Simulation summary

With PET-OMAD-S (machine-learned potential), we obtain for Ga2AlIn3N6 [Cm, #8] a V/N of 13.3 Å³ per atom.